First-principles data

Formula & Space group & Theory & Result \\
\hline
Na2RuOsO6 & P2_1/c, #14 & r2SCAN meta-GGA & mean atomic spin moment of ruthenium including its induced spin density 2.02 Bohr magnetons; mean atomic spin moment of osmium including its induced spin density 2.02 Bohr magnetons \\
CaCoGa2 & Cmcm, #63 & r2SCAN meta-GGA & mean atomic spin moment of cobalt including its induced spin density 0.59 Bohr magnetons \\